First-principles data

## WPt₅ (space group P-62m)
EAM (force field) results
remark: without LO-TO splitting
highest Γ-point phonon frequency: 148 cm^-1

## Ta₈In (space group I4/mmm)
GGA-PBEsol results
remark: without LO-TO splitting
highest Γ-point phonon frequency: 186 cm^-1

## CaMg₅GaSn (space group C2/c)
PET-MAD-S 1.6 (machine-learned potential) results
remark: without LO-TO splitting
highest Γ-point phonon frequency: 293 cm^-1

## Cd₅BeSe₄Te₂ (space group P3m1)
SOGGA results
remark: without LO-TO splitting
highest Γ-point phonon frequency: 513 cm^-1